DFT results

Formula  Space group  Method  Remark  Result
LaNiPdAl  P-3m1  r2SCAN  -  interband ε2 (0.5 eV) 88; interband ε2 (0.75 eV) 43; interband ε2 (1 eV) 25; interband ε2 (1.25 eV) 18; interband ε2 (1.5 eV) 15; interband ε2 (2 eV) 14
La2OSe2  Pnma, No. 62  r2SCAN+rVV10  -  mean Bader basin volume (La) 20.9 Å³; mean Bader basin volume (O) 13.5 Å³; mean Bader basin volume (Se) 35.2 Å³
CuRh2Ba2  Immm, No. 71  r2SCAN  -  resistivity times mean free path along worst axis 53.0 ×10⁻¹⁶ Ω m²
LaZn2  Imma  r2SCAN  metallic, and in good metals electrons carry most of the heat  electronic thermal conductivity by Wiedemann Franz at 300 K 8.9 W/(m K); bulk over shear modulus 2.68; longitudinal sound speed 3.36 km/s; transverse sound speed 1.68 km/s; mean sound speed 1.88 km/s; Debye temperature 200 K; minimum lattice thermal conductivity 0.47 W/(m K)